near-interfacial V_O defect with one F atom added, a-La<sub>2</sub>O<sub>3</sub> on a-SiO<sub>2</sub>, distance from interface 1 into the amorphous SiO<sub>2</sub>: 0.3 Å
functional: r²SCAN
remark: one site in one model; not checked against measurements
binding energy (positive if bound) relative to interstitial F 4.8 Å into the amorphous SiO2 (Fermi level at the VBM of amorphous La2O3): 3.27 eV
binding energy (positive if bound) relative to interstitial F 4.8 Å into the amorphous SiO2 (Fermi level at mid-gap of amorphous La2O3): 3.12 eV

monoclinic Ga<sub>2</sub>O<sub>3</sub>, pair made of Al on the Ga site and Li on the Ga site (AlGa–LiGa), charge +1, spin 3/2, on the Ga site with 4 O at a mean 1.84 Å and the Ga site with 6 O at a mean 2.00 Å, about C1 symmetry, nucleus: Al with 6 O at 1.87 to 2.02 Å, part of the defect, 1.94 Å from the atom with the most spin
functional: HSE
remark: the ground state is unsure; the sign means little, as η is near 1
quadrupole coupling eQVzz/h of ²⁷Al: 3.23 MHz
field-gradient asymmetry η: 0.94

reaction Rh(Cp)* → Rh(cyclo[CCHCHCHCH])* + H* on Rh(100)
functional: harmonic transition-state theory on r2SCAN+rVV10//rev-vdW-DF2
remark: the same calculation in rev-vdW-DF2 missed its lab check on barriers
log10 of the forward rate constant in s⁻¹ (200 °C): 6.9
log10 of the forward rate constant in s⁻¹ (300 °C): 7.9
log10 of the forward rate constant in s⁻¹ (400 °C): 8.5

12.5 cat% Al-doped polar orthorhombic ZrO<sub>2</sub> (Pca21) with charge-compensating vacancies on 3.12% of the oxygen sites and dopants sequentially filling neighboring cation layers perpendicular to the c axis, no external stress, supercell composition Zr<sub>28</sub>Al<sub>4</sub>O<sub>62</sub>
functional: GGA-PBEsol
mean static permittivity (at fixed strain): 27.4
static permittivity along the long axis a (at fixed strain): 21.7
static permittivity along b (at fixed strain): 29.5
static permittivity along the polar axis c (at fixed strain): 31.1

trigonal Al<sub>3</sub>Ni<sub>2</sub> (space group P-3m1, #164), Sn on the Ni site (SnNi)
functional: optB86b-vdW on r2SCAN geometries
remark: not checked against measurements
solution energy (against bulk Sn and bulk Ni): 3.09 eV

cubic Ir (space group Fm-3m, #225), decohesion at a (111) layer of beryllium atoms substituting for iridium, 3.91 Be atoms/nm² (1 per 4 primitive surface cells), charge-neutral supercell, cleaved between atomic layers 2.22 Å apart, Be on the relaxed cleavage surface
functional: r²SCAN
work function (of the face with Be): 5.35 eV

α-Al<sub>2</sub>O<sub>3</sub> (space group R-3c, #167), pair made of C on the O site and C on the O site (CO–CO), charge 0, spin 1, about C1 symmetry, nucleus: Al with 5 O at 1.87 to 2.02 Å and 1 C at 1.97 Å, 2.78 Å from the atom with the most spin
functional: r2SCAN on HSE06 geometries
quadrupole coupling eQVzz/h of ²⁷Al: -7.84 MHz
net spin on the atom (in its Voronoi cell): 0.065 electrons

polar orthorhombic HfO<sub>2</sub> (space group Pca2<sub>1</sub>, #29), pair made of C on the O site and Ti on the Hf site (CO–TiHf), charge +1, spin 1/2, on the O site with 3 Hf at a mean 2.10 Å, about C1 symmetry, nucleus: C with 1 O at 1.41 Å, 1 Ti at 1.94 Å and 1 Hf at 2.28 Å, part of the defect and with the most spin
functional: r2SCAN on HSE06 geometries
remark: this charge is never the stable one; the electron may be partly the host's own
net spin on the atom (in its Voronoi cell): 0.616 electrons

SiH<sub>2</sub>Cl<sub>2</sub>(ads) → SiH<sub>2</sub>Cl(ads) + Cl(ads) on Ni-terminated δ-Ni<sub>2</sub>Si(100) (axes b < a < c), Si-precovered at 13.4 nm⁻², in-plane cell area 1.05 nm²
functional: harmonic transition-state theory on r2SCAN+rVV10//rev-vdW-DF2
remark: the same calculation in rev-vdW-DF2 missed its lab check on clean surfaces' barriers; the surface itself rearranges
log10 of the forward rate constant in s⁻¹ (200 °C): 8.6
log10 of the forward rate constant in s⁻¹ (300 °C): 9.2
log10 of the forward rate constant in s⁻¹ (400 °C): 9.6
log10 of the backward rate constant in s⁻¹ (300 °C, per site at unit coverages): -6.6
log10 of the reaction probability per collision from the gas (300 °C): -3.1

non-crystalline Ga-Zn oxide of metal composition Ga:Zn = 1:5, Zn atom (bonded to 4 O; 2.44 Å from the defect) (the lower in coupling of 2 such) at interstitial H (charge +1; as a hydroxyl; nearest metals Zn at 2.4 Å, Zn at 2.4 Å, Zn at 2.5 Å, Zn at 2.6 Å and Zn at 2.8 Å)
functional: LAK on r2SCAN geometries
remark: such values missed their lab check; a learned potential made the glass; includes a lasting rearrangement of the glass
quadrupole coupling C_Q of ⁶⁷Zn: 17.1 MHz

otherwise H-passivated (111) surface of Si, band of the rock of GeH3 bonded to Si (mixed with the motion of the slab's own bonds; 4 modes per cell) at the reacting site after the step Ge2H6(g) → GeH3* + GeH3* (at two neighbouring top atoms (bare Si and bare Si)), in-plane cell area of 1.2 nm²
functional: rev-vdW-DF2
remark: not checked against measurements; the product may have lower forms; less sure, as it couples to atoms that were held
infrared intensity (per cell, field normal to the surface): 0.0 km/mol

Ag diffusion along the Cu(111)/Al-terminated α-Al<sub>2</sub>O<sub>3</sub>(0001) coincidence interface, 13:4 supercell match, relative rotation 13.9°, with the strain (-4.2% and -4.2%) applied to Al<sub>2</sub>O<sub>3</sub>
functional: RPBE
remark: the same calculation in r2SCAN missed its lab check; an idealized interface; metastable, as the host can rebuild around the defect; the cell's two interfaces act on each other across the thin layer
migration barrier of the Ag interstitial or interstitialcy (along [-101]): 0.85 eV
migration barrier of the Ag interstitial or interstitialcy (along [1-21]): 0.85 eV